Ga5PAs3Sb [Cm] by SG4 (remark: doubtful: the gap is so narrow that the bands may be inverted) -> harmonic mean of the directional hole effective masses 0.061 m_0
Sr2TeSeV4O16 [C2/m] by optB88-vdW (remark: doubtful) -> harmonic mean of the directional hole effective masses 2.734 m_0
Na2RbCs3As2 [P3m1] by PBEsol -> harmonic mean of the directional hole effective masses 2.308 m_0, arithmetic mean of the Voigt and Reuss shear moduli 7.37 GPa, polycrystalline Young's modulus (Hill) 18.38 GPa, maximum zone-centre vibrational frequency of the computational cell 146.7 cm^-1, mixing enthalpy with respect to P63/mmc Rb2NaAs and P63/mmc Cs2NaAs 3.038 meV atom⁻¹, νH 0.247
Sc2La2N2O3 [Cm] by PBEsol -> harmonic mean of the directional hole effective masses 1.628 m_0, mixing enthalpy with respect to C2/m La4N2O3 and C2/m Sc4N2O3 106.3 meV atom⁻¹
LaSc3Al4O12 [Im-3m] by r2SCAN -> harmonic mean of the directional hole effective masses 0.720 m_0
TlCaBr3 [P2_1/m] by rVV10 -> harmonic mean of the directional hole effective masses 0.859 m_0
LaSO [Cmce] by PBEsol (remark: doubtful) -> harmonic mean of the directional hole effective masses 0.909 m_0
HfSn3S5Se3 [Pm] by SCAN+rVV10 (remark: doubtful) -> harmonic mean of the directional hole effective masses 0.433 m_0
CoI3 [R-3], sheet, 3-layer by TM -> harmonic mean of the directional hole effective masses 0.754 m_0
barium gallate [P6_322] by SOGGA11 (remark: doubtful) -> harmonic mean of the directional hole effective masses 2.593 m_0
Cs2PbCl6 [P-3m1] by r2SCAN (remark: doubtful) -> harmonic mean of the directional hole effective masses 2.478 m_0
AgScSr2Te4 [P2/m] by MN15-L -> harmonic mean of the directional hole effective masses 0.416 m_0
Pb5TeSe4 [P-1] by PBEsol (remark: doubtful: the gap is so narrow that the bands may be inverted) -> harmonic mean of the directional hole effective masses 0.101 m_0
LiH3SO [C2/m] by SG4 (remark: doubtful) -> harmonic mean of the directional hole effective masses 1.698 m_0
Na2RbAsO4 [I222] by r2SCAN (remark: doubtful) -> harmonic mean of the directional hole effective masses 3.411 m_0
ZrMg2O4 [C2/m] by r2SCAN -> harmonic mean of the directional hole effective masses 0.995 m_0
calcium molybdate [P4/nbm] by HSE03 (remark: doubtful) -> harmonic mean of the directional hole effective masses 1.886 m_0
Ag2GeS3 [Cc] by PBEsol (remark: doubtful: the gap is so narrow that the bands may be inverted) -> harmonic mean of the directional hole effective masses 0.226 m_0
potassium azide [R-3m] by r2SCAN -> harmonic mean of the directional hole effective masses 2.340 m_0
GaZnAgS3 [Cm] by r2SCAN (remark: doubtful) -> harmonic mean of the directional hole effective masses 1.141 m_0
Ga2InAl5Te4Se4 [Pm] by rev-vdW-DF2 -> harmonic mean of the directional hole effective masses 0.215 m_0, mixing enthalpy with respect to R3m In3GaTe2Se2 and R3m Al3GaTe2Se2 -0.674 meV atom⁻¹
K5H4F [Immm] by LDA (remark: doubtful) -> harmonic mean of the directional hole effective masses 1.539 m_0
Cs4Bi2O5 [Cm] by PBEsol (remark: doubtful) -> harmonic mean of the directional hole effective masses 4.507 m_0
WInTl2O3F3 [R3] by r2SCAN (remark: doubtful) -> harmonic mean of the directional hole effective masses 2.009 m_0
Cd4SeSPo2 [I-4] by HISS+SOC -> harmonic mean of the directional hole effective masses 0.102 m_0, mixing enthalpy with respect to I-42d Cd2SPo and I-42d Cd2SePo 0.600 meV atom⁻¹
ScBi7O4S8 [I4mm] by rev-vdW-DF2 -> harmonic mean of the directional hole effective masses 0.238 m_0, mixing enthalpy with respect to P4/nmm Bi2OS2 and P4/nmm Sc2OS2 -3.584 meV atom⁻¹
GaAl2Cd3As3Se3 [Cm] by r2SCAN+D4 -> harmonic mean of the directional hole effective masses 0.216 m_0
TiRhAs [F-43m] by r2SCAN -> harmonic mean of the directional hole effective masses 0.543 m_0
Be2Cd5ZnS4Te4 [Cm] by PBEsol -> harmonic mean of the directional hole effective masses 0.255 m_0, mixing enthalpy with respect to Pm Cd3BeS2Te2 and Pm Zn3BeS2Te2 -8.803 meV atom⁻¹
BiSrBaCl [Cm] by PBEsol -> harmonic mean of the directional hole effective masses 0.363 m_0, arithmetic mean of the Voigt and Reuss shear moduli 9.66 GPa, polycrystalline Young's modulus (Hill) 25.24 GPa, elastic modulus C11 40.94 GPa, elastic modulus C12 21.92 GPa, elastic modulus C13 17.00 GPa
Li3NaO4 [Cm] by TASK (remark: doubtful) -> harmonic mean of the directional hole effective masses 2.702 m_0
Al6AsSb5 [C2] by r2SCAN -> harmonic mean of the directional hole effective masses 0.210 m_0